Computed values

HSE06 gives a carbon-for-nitrogen substitution (site 6 of 8) in ZnN6 (C2) (2.08% C-doped) a unit cell dimension a of 11.17 Å, a cell length b of 5.791 Å, a c lattice constant of 7.294 Å, an average nearest-neighbor distance at the doped site of 1.187 Å and a relative change in volume per atom of 0.263 %.
r2SCAN predicts that Bi substituting for Hf in HfGeO4 (C2/c) (1 in 4) has a unit cell dimension a of 6.919 Å, a cell length b of 10.69 Å, a c lattice constant of 4.891 Å, a mean distance between the dopant and its 8 nearest neighbours of 2.315 Å and a relative change in volume per atom of 3.714 %.
PBEsol predicts that a sulfur-for-oxygen substitution (next to 4 La) in NbLa2O5 (I4/m) (on 1 of 20 sublattice sites) has a unit cell dimension a of 9.051 Å, a c lattice constant of 6.283 Å, a mean distance between the dopant and its 4 nearest neighbours of 2.783 Å and a relative change in volume per atom of 5.763 %.
r2SCAN gives SnSi7 (P2_1/m) a unit cell dimension a of 6.857 Å, a cell length b of 3.902 Å, a c lattice constant of 13.15 Å and a conventional-cell β of 99.96 deg.
r2SCAN predicts that Al4Ga2AuLa (P4/mmm) has a unit cell dimension a of 4.365 Å and a c lattice constant of 8.143 Å.
PBEsol predicts that a sodium-for-rubidium substitution in cubic perovskite URbO3 (on 1 of 8 sublattice sites) has a unit cell dimension a of 4.304 Å, a mean distance between the dopant and its 12 nearest neighbours of 3.013 Å and a relative change in volume per atom of -0.488 %.
HSE06 gives ZnO2 (Pa-3) a unit cell dimension a of 4.896 Å, a mass per unit volume of 5.510 g/cc, a mean NN distance of 1.678 Å and a shortest nearest-neighbor distance of 1.460 Å. In the lab, it shows a = 4.871 Å (cubic, X-ray diffraction) and a density of 5.5 g/cm³ (298 K).
r2SCAN predicts that a potassium-for-strontium substitution in cubic antiperovskite SnSr3O (on 1 of 21 sublattice sites) has a unit cell dimension a of 5.150 Å, a mean distance between the dopant and its 2 nearest neighbours of 2.719 Å and a relative change in volume per atom of 0.224 %.
r2SCAN predicts that Co substituting for Ge in Cu2ZnGeTe4 (I-42m) (1 in 4) has a unit cell dimension a of 5.992 Å, a c lattice constant of 11.97 Å, a mean distance between the dopant and its 4 nearest neighbours of 2.536 Å and a relative change in volume per atom of -1.291 %.
r2SCAN gives a gallium-for-indium substitution in InBi3Se6 (Cmc2_1) (on 1 of 4 sublattice sites) a unit cell dimension a of 11.57 Å, a cell length b of 14.40 Å, a c lattice constant of 6.975 Å, a mean distance between the dopant and its 4 nearest neighbours of 2.422 Å and a relative change in volume per atom of -0.095 %.
r2SCAN predicts that a cobalt-for-nickel substitution (12-fold site) in Cu6Ni6La (C2/m) (on 1 of 12 sublattice sites) has a unit cell dimension a of 9.613 Å, a cell length b of 8.326 Å, a c lattice constant of 4.743 Å, a mean distance between the dopant and its 12 nearest neighbours of 2.632 Å and a relative change in volume per atom of 0.577 %.
r²SCAN+D3(BJ) predicts that Bi substituting for Se (site 3 of 4) in TaSe2 (P-6m2) (1 in 24) has a unit cell dimension a of 3.440 Å, a c lattice constant of 25.94 Å, a mean distance between the dopant and its 3 nearest neighbours of 3.018 Å and a relative change in volume per atom of 0.750 %.
r2SCAN predicts that AlGa4As5 (Cm) has a unit cell dimension a of 13.30 Å, a cell length b of 4.010 Å, a c lattice constant of 9.819 Å, a mass per unit volume of 4.960 g/cc, a mean NN distance of 2.453 Å and a conventional-cell β of 119.5 deg.
r2SCAN predicts that a sodium-for-lead substitution in PbSe2 (I4/mcm) (on 1 of 8 sublattice sites) has a unit cell dimension a of 6.417 Å, a c lattice constant of 7.865 Å, a mean distance between the dopant and its 8 nearest neighbours of 3.178 Å and a relative change in volume per atom of -1.075 %.
r2SCAN predicts that CaPt2ZnSi (P4/nmm) has a unit cell dimension a of 4.130 Å and a c lattice constant of 10.45 Å.
r2SCAN gives Nb substituting for W in TaWMo3 (I4mm) (1 in 5) a unit cell dimension a of 3.181 Å, a c lattice constant of 15.98 Å, a mean distance between the dopant and its 8 nearest neighbours of 2.762 Å and a relative change in volume per atom of 0.444 %.